| Compound | Case | Functional | Remark | Arrhenius activation energy of the reaction from the adsorbed state (250 °C) [eV] | Log10 of the rate constant of the reaction from the adsorbed state in s⁻¹ (250 °C) | Log10 of the reverse rate constant in s⁻¹ (250 °C) | Log10 of the reaction probability per collision (250 °C) |
|---|---|---|---|---|---|---|---|
| methylated a-SiO2 (SiOCH model) with 2.8 Si-CH3 and 1.4 OH per nm² | reaction O-H* + Ru(EtCp)2 → O-Ru(EtCp)* + EtCpH (Ru(EtCp)2 = bis(ethylcyclopentadienyl)ruthenium) at a full inhibitor layer of bis(dimethylamino)dimethylsilane (bound by SiMe2(NMe2)2 + H* → SiC4H12N* + C2H7N; 0.7 per nm²), 1.45 nm² cell, gas at 10 Pa | transition-state theory on rev-vdW-DF2//r2SCAN+rVV10 | not checked against measurements; an unconfirmed saddle; one patch of a glass that a learned potential made; the slab may have a lower form; with estimated vibrations | 2.27 | -8.7 | 7.9 | -22.6 |